First-principles data

TiSi2 (space group No. 70) (0.2 at.% Si-rich, lattice parameters ordered a < b < c) was studied in r²SCAN + transition-state theory with r²SCAN vibrations (remark: this method missed its lab check on diffusion in compounds; leaves out a mechanism that could be faster; a lower path may exist), where its Arrhenius activation energy at 300 °C of the net-transport (not tracer) diffusivity of Ti (along b) equals 4.30 eV, its log10 of the net-transport (not tracer) diffusivity of Ti in cm²/s at 100 °C (along b) equals -60.1, its log10 of the net-transport (not tracer) diffusivity of Ti in cm²/s at 300 °C (along b) equals -39.8, its log10 of the net-transport (not tracer) diffusivity of Ti in cm²/s at 400 °C (along b) equals -34.2, its prefactor of the net-transport (not tracer) diffusivity of Ti (along b) equals 0.009 cm²/s and its activation volume of the net-transport (not tracer) diffusivity of Ti (along b) equals 1.31 atomic volumes.